First-principles data

Compound & Space group & Functional & Result \\
\hline
C40H34N4 & P-1 & r²SCAN+rVV10 & electron occupation of the 2p subshell per carbon atom 2.8; normalized first moment of the occupied C 2p projected density of states about the VBM -5.16 eV; electron occupation of the 1s subshell per hydrogen atom 0.7; normalized first moment of the occupied H 1s projected density of states about the VBM -6.24 eV; electron occupation of the 2p subshell per nitrogen atom 3.6; normalized first moment of the occupied N 2p projected density of states about the VBM -5.03 eV \\
Na2CuP4O12 & C2/c & r²SCAN+U & electron occupation of the 3d subshell per copper atom 9.2; normalized first moment of the occupied Cu 3d projected density of states about the VBM -2.79 eV; electron occupation of the 3p subshell per phosphorus atom 1.1; normalized first moment of the occupied P 3p projected density of states about the VBM -5.71 eV; electron occupation of the 2p subshell per oxygen atom 5.0; normalized first moment of the occupied O 2p projected density of states about the VBM -2.95 eV \\